Computed values

Crystal; Space group; Functional; Calculated E_gap [eV]
Fe7(BF4)2F18; P-1; r²SCAN+U; 0.00
LiGd4H3Br8; Pm; hybrid DFT (HSE06); 1.04
Ta2NbO8; C2; DFT (r2SCAN); 2.72
K4NaBi11Fe12O38; I-4m2; hybrid DFT (HSE06); 2.46
Rb2Li10Ca7B48F12; P4/mmm; hybrid DFT (HSE06); 0.40
BeTe4SeO10F4; Pm; G0W0 with spin-orbit coupling; 5.89
NbAsO3; Immm; r²SCAN+rVV10; 0.00
BiAlO3; Pbam; hybrid DFT (HSE06); 3.07